Calculated properties

Pt3Ni7 (space group Pmm2), (110) surface, 6.3 Å film by GGA-PBEsol => magnetic moment per atom 0.65 μB per atom
Sc₃RuAl₃Sn₂ (space group P6̄2m), (101̄0) face, slab thickness = 6.0 Å by GGA-PBEsol => surface energy 1.27 J/m^2
Cu₄Ag₄Al (space group Cm) by HSE => calculated band-gap energy 0.00 eV
Fe₂NiAs (space group I4/mmm), (100) face, slab thickness = 5.2 Å by GGA-PBEsol => surface energy 1.92 J/m^2
Ti₂Mo₂Ru (space group I4/mmm), substitutional Zr on the Ti site, on 1 of 10 sublattice sites by TM => density of states N(E) averaged over approximately EF ± 0.4 eV 0.553 states/eV per atom
Zr₂Pt₂GaBi (space group I4̄2d) by HSE => ΔHf -1.08 eV/atom
YSnSe₂O (space group Cmme), substitutional Zr on the Y site, on 1 of 6 sublattice sites by HSE06+D3(BJ) (remark: doubtful: it includes the strain energy of another functional's geometry) => substitution energy 0.11 eV
Ba₂GeSe₄ (space group P2₁/m), substitutional Sn on the Ge site, on 1 of 4 sublattice sites by HSE (remark: doubtful: it includes the strain energy of another functional's geometry) => substitution energy 0.05 eV
Cs₂LiCrI₆ (space group P3̄m1), neutral native I interstitial, 30-atom simulation cell by DD-r2SCANH (remark: doubtful) => calculated largest Eg near the Fermi energy 1.889 eV
Ti₄Nb₄Rh (space group I4/mmm), (100) face, slab thickness = 9.6 Å by SG4 => density of states N(E) averaged over approximately EF ± 0.2 eV 1.192 states/eV per atom
NiAl₂Ru₂ (space group P4/m) by r²SCAN => volume 12.8 A^3/atom
Pd₈AuIn₂ (space group Immm), (001) face, slab thickness = 12.0 Å by r²SCAN => density of states N(E) averaged over approximately EF ± 0.2 eV 0.674 states/eV per atom
SrAu₄ZnIn (space group I4̄m2), neutral O interstitial, 28-atom simulation cell by HSE => density of states N(E) averaged over approximately EF ± 0.4 eV 0.255 states/eV per atom
WRh (space group P4/mmm), (101) face, slab thickness = 4.5 Å by r²SCAN => calculated band-gap energy 0.00 eV; vs measured: bulk WRh (phase not stated): band gap = 0 eV (a metal, no gap)
AgCuBiO₄ (space group Imma) by GAM => density of states N(E) averaged over approximately EF ± 0.4 eV 0.269 states/eV per atom, spin polarisation of the electronic states near the Fermi level 24.85 %, largest atomic spin magnetic moment 0.459 μ_B
ordered In₀.₂₅Al₀.₅Ga₀.₂₅P₀.₅Sb₀.₅ (space group P1) by HSE (remark: doubtful: it includes the strain energy of another functional's geometry) => energy of mixing ΔE_mix (reference states: InGa₃P₂Sb₂ and InAl₃P₂Sb₂, both in space group C2) 1.830 meV per atom